Simulation summary

Task: estimate the GW (G0W0 from PBE) result for B$_{6}$N$_{5}$As [R32].
Answer: calculated minimum direct band gap 2.646 eV

Q: What does GW (G0W0 from PBEsol) give for KNbO$_{3}$ [Pm$\bar{3}$m] (+1.5% biaxial strain parallel to (001))?
A: The calculated minimum direct band gap is 3.195 eV.